Computed values

* Bi2CdZnO4Cl2 (space group Pm): HSE06 computed minimum direct band gap 4.56 eV
* Mg27Te16Se7S4 (space group F-43m, cubic): HSE06 computed minimum direct band gap 1.59 eV
* Mg4SbTe2Br (space group I-42m, tetragonal): HSE06 computed minimum direct band gap 2.47 eV, computed energy gap including spin-orbit interaction 2.27 eV
* ZnGa2S4 (space group Pnma, orthorhombic): HSE06+D3 computed minimum direct band gap 2.91 eV, computed energy gap including spin-orbit interaction 2.91 eV, calculated density 3.81 g/cm3, decomposition energy (negative if stable) 74 meV atom⁻¹ [experimental value: ZnGa2S4 (thiogallate, I-4): density = 3.8 g/cm³]
* B3C3N2 (space group P-6m2): HSE06 computed minimum direct band gap 2.18 eV
* CsRbC2O4 (space group Pmc21): HSE06 computed minimum direct band gap 4.81 eV, computed energy gap including spin-orbit interaction 4.72 eV
* Ca3O(CO4) (space group I4/mcm): HSE06 computed minimum direct band gap 6.58 eV
* La2ReO4Cl2 (space group Cmmm, orthorhombic): HSE06 computed minimum direct band gap 2.12 eV
* monoclinic PbTeO3: HSE06 computed minimum direct band gap 4.29 eV, computed energy gap including spin-orbit interaction 4.08 eV
* Zn3InGaO6 (space group R3m, rhombohedral): r2SCAN computed minimum direct band gap 1.56 eV
* MgZnSe2 (space group Pna21, orthorhombic): HSE06 computed minimum direct band gap 3.13 eV, computed energy gap including spin-orbit interaction 2.99 eV
* CdIn2S4 (space group Fd-3m): HSE06 computed minimum direct band gap 2.43 eV [experimental value: smallest direct gap = 2.47 eV (300 K, photovoltaic effect)]
* Bi2TeS2 (space group R3m, rhombohedral): HSE06 computed minimum direct band gap 1.00 eV
* Ba2GeSi3 (space group Pnma, orthorhombic): HSE06 computed minimum direct band gap 1.38 eV, computed energy gap including spin-orbit interaction 1.24 eV
* LiY2AgTe4 (space group P2/m): HSE06 computed minimum direct band gap 1.26 eV
* RbBiSe2 (space group R-3m, rhombohedral): HSE06 computed minimum direct band gap 2.11 eV, computed energy gap including spin-orbit interaction 1.15 eV